crystal & space group & case & functional & remark & surface energy γ [J/m2] & lab value \\
\hline
orthorhombic Cd3SSe2 & Imm2 & (010) face, 19.1 Å thick & PBEsol & - & 0.34 & - \\
rhombohedral perovskite AlBiO3 & - & (11-20) face, 10.8 Å thick & SevenNet-l3i5 (machine-learned potential) & - & 1.05 & - \\
Ga4AlSb5 & R3m & (11-20) surface, 8.8 Å film & SevenNet-l3i5+D3(BJ) (machine-learned potential) & - & 0.64 & - \\
ε-Cu3Sn & Pmmn & (100) surface, 8.5 Å film & PET-MAD-S 1.6 (machine-learned potential) & - & 1.07 & - \\
wurtzite SeZn & P63mc & (10-10) face, 13.8 Å thick & PBE & doubtful: it includes the strain energy of another functional's geometry & 0.27 & SeZn (F-43m): surface energy = 0.6 J/m² ((110) face, fracture energy, fracture experiments) \\
cubic ordered Ta0.5Nb0.5Tc & Fm-3m & (110) face, 4.5 Å thick & PBEsol & doubtful: it includes the strain energy of another functional's geometry & 3.00 & - \\
epsilon-Ag3Sn & Pmmn & (100) surface, 7.2 Å film & r²SCAN & doubtful: it includes the strain energy of another functional's geometry & 0.67 & - \\
Cu2TlSe2 & I4/mmm & (101) surface, 11.0 Å film & PBEsol & - & 0.39 & - \\
monoclinic ordered PtS0.5Te0.5 & P21/m & (010) face, 5.7 Å thick & PET-OMAD-S (machine-learned potential) & - & 0.90 & - \\
trigonal Hg3S2Te & P3m1 & (11-20) face, 6.4 Å thick & LDA & - & 0.28 & - \\
orthorhombic HfO4Si & Cmmm & (010) face, 9.8 Å thick & PBEsol & doubtful: it includes the strain energy of another functional's geometry & 1.53 & - \\
monoclinic Ge2N4Si & P21/m & (010) face, 6.0 Å thick & PBEsol & - & 2.28 & - \\